First-principles data

compound, case, method, remark, Bader charge of H [e]
hydrogen interstitial in low-density a-InGaZnO4 with a density of 5.53 g cm⁻³, "total charge 0, r(H–Zn)₁ = 1.67 Å, r(H–Zn)₂ = 1.72 Å, r(H···O) = 2.24 Å to the nearest O", r2SCAN meta-GGA, a learned potential made the glass, -0.21